Calculated properties

Calculations on Ge substituting for Si (site 2 of 2) in Co4HfZrSi4 (P4/mmm) (25% Ge) with PBEsol+SOC yield a density of states N(E) averaged over approximately E_F ± 0.4 eV of 0.607 states/eV per atom. Calculations on HfZr2N3 (Immm) with rSCAN yield a density of states N(E) averaged over approximately E_F ± 0.4 eV of 0.310 states/eV per atom. Calculations on a neutral Nb monovacancy (V_{Nb}) (next to 6 Se) in ordered NbWS1.5Se2.5 (P3m1) (36-atom cell) with PBE+D3(BJ) yield a density of states N(E) averaged over approximately E_F ± 0.4 eV of 0.346 states/eV per atom. With GGA-PBE, we obtain for Bi substituting for Ge (6-fold site) in HfGe2 (Cmcm) (25% Bi) a density of states N(E) averaged over approximately E_F ± 0.4 eV of 0.487 states/eV per atom. Calculations on Hf3AlC (Cmcm) with GGA-PBEsol yield a density of states N(E) averaged over approximately E_F ± 0.4 eV of 0.560 states/eV per atom, a modulus of rigidity (Hill average) of 103.7 GPa, a modulus of elasticity (Hill average) of 252.7 GPa, a maximum phonon frequency at Γ (simulation cell) of 599.9 1/cm, a Hill-averaged Poisson ratio of 0.218 and a longitudinal sound velocity v_l (polycrystalline) of 5.057 km s⁻¹. Calculations on TaNb2Co3Ge2Si (Amm2) with revPBE (remark: doubtful: the average over energy may be far from the value at the Fermi level itself, and can even change the other way) yield a density of states N(E) averaged over approximately E_F ± 0.4 eV of 0.802 states/eV per atom. With GGA-PBEsol, we obtain for HfNb3O8 (R-3m) a density of states N(E) averaged over approximately E_F ± 0.4 eV of 0.559 states/eV per atom. Calculations on N substituting for O (4-fold site) in KNb4O5F (P4/mmm) (1 in 15) with GGA-PBEsol yield a density of states N(E) averaged over approximately E_F ± 0.4 eV of 0.289 states/eV per atom. Calculations on Cl replacing N (Cl_{N}) (site 2 of 4) in W6MoN7 (P-6m2) (14.3% Cl) with GGA-PBEsol yield a density of states N(E) averaged over approximately E_F ± 0.4 eV of 0.481 states/eV per atom. With GGA-PBEsol, we obtain for Mg substituting for In (next to 4 Ag, 2 Cu and 6 In) in Ag3Cu3In2 (Pmm2) (25% Mg) a density of states N(E) averaged over approximately E_F ± 0.4 eV of 0.280 states/eV per atom. With LDA, we obtain for W substituting for Mo (site 1 of 2) in MoN (P63/mmc) (1 in 16) a density of states N(E) averaged over approximately E_F ± 0.4 eV of 0.393 states/eV per atom. Calculations on Si2CGe (R3m) with TPSS yield a density of states N(E) averaged over approximately E_F ± 0.4 eV of 0.180 states/eV per atom. With WC, we obtain for Au substituting for Pt (12-fold site) in Pt5HgP (P4/mmm) (1 in 20) a density of states N(E) averaged over approximately E_F ± 0.4 eV of 0.414 states/eV per atom. With GGA-PBEsol, we obtain for Al replacing Si (Al_{Si}) in Sc4Ir7Si6 (Im-3m) (1 in 12) a density of states N(E) averaged over approximately E_F ± 0.4 eV of 0.450 states/eV per atom. With GGA-PBE, we obtain for Cu replacing Ga (Cu_{Ga}) in V6GaSi (Pm-3) (1 in 4) a density of states N(E) averaged over approximately E_F ± 0.4 eV of 1.308 states/eV per atom. With GGA-PBE, we obtain for a neutral vanadium monovacancy (v_{V}) (next to 2 C and 3 O) in Al3V3C4O4 (Pm) (28-atom cell) a density of states N(E) averaged over approximately E_F ± 0.4 eV of 0.214 states/eV per atom, a spin polarisation in the vicinity of the Fermi level of 46.03 %, a total spin magnetic moment of the cell of 2.647 μ_B and a maximum spin magnetic moment on a single atom of 0.840 μ_B. With r²SCAN, we obtain for Ge substituting for Si (next to 4 Si and 4 Ti) in ZrTi3Si8 (Amm2) (1 in 24) a density of states N(E) averaged over approximately E_F ± 0.4 eV of 0.269 states/eV per atom. Calculations on FeCo7 (P-6m2) with GGA-PBE yield a density of states N(E) averaged over approximately E_F ± 0.4 eV of 1.109 states/eV per atom, a spin polarisation in the vicinity of the Fermi level of -44.15 % and a maximum spin magnetic moment on a single atom of 2.397 μ_B. With r2SCAN+D3(BJ), we obtain for P replacing Se (P_{Se}) (site 1 of 2) in α-gold monoselenide (1 in 12) a density of states N(E) averaged over approximately E_F ± 0.4 eV of 0.197 states/eV per atom. Calculations on In replacing Ga (In_{Ga}) (site 3 of 3) in Ga3AlN3P (P3m1) (1 in 12) with GGA-PBEsol yield a density of states N(E) averaged over approximately E_F ± 0.4 eV of 0.064 states/eV per atom. Calculations on perovskite Ti3AlC with r²SCAN yield a density of states N(E) averaged over approximately E_F ± 0.4 eV of 0.653 states/eV per atom. Calculations on L12 PtNi3 (Pm-3m) with r²SCAN yield a density of states N(E) averaged over approximately E_F ± 0.4 eV of 1.147 states/eV per atom, a spin polarisation in the vicinity of the Fermi level of -73.11 % and a maximum spin magnetic moment on a single atom of 0.943 μ_B. Calculations on a neutral O interstitial defect (O_{i}) in TaSnS2 (P63/mmc) (32-atom cell) with r²SCAN (remark: doubtful: the k-mesh, or the interpolation on it, may be too coarse) yield a density of states N(E) averaged over approximately E_F ± 0.4 eV of 0.277 states/eV per atom. Calculations on Al replacing Mo (Al_{Mo}) (site 1 of 3) in NbMo3S8 (Pmm2) (1 in 6) with PBE+D3(BJ) (remark: doubtful) yield a density of states N(E) averaged over approximately E_F ± 0.4 eV of 0.470 states/eV per atom.